Simulation summary

[GGA-PBEsol] zinc-blende AlAs in F-43m, Cl on As's site, charge +2: distance between Cl and its nearest Al neighbour = 2.66 Å, distance from Cl to each of its 2nd to 4th closest Al neighbours = 2.71 Å